| Crystal | Symmetry | Method | Result |
|---|---|---|---|
| SnTiAl₄O₁₀ | Amm2 | hybrid DFT (HSE06) | volume per atom 10.5 Å³ per atom |
| GaAuSe₂ | I-42m | DFT (PBEsol) | εs 11.0 |